First-principles data

formula; symmetry; system; method; result
AgAlSnTe₄; I4̄, #82; -; MACE-MPA-0 (machine-learned potential); "shear modulus (Hill average) 12.70 GPa; Young's modulus (Hill average) 32.58 GPa; elastic constant C11 33.85 GPa; elastic constant C12 17.39 GPa; elastic constant C13 21.39 GPa; elastic constant C33 37.65 GPa"
Pd3Pt3Ge8; P2/m; P2/m order with 100% unlike pairs; r2SCAN; "lattice constant a 6.852 Å; lattice constant b 3.975 Å; lattice constant c 9.292 Å; density 10.06 g/cm³; mean distance to the nearest neighbour 2.546 Å; β of the conventional cell 104.3 °"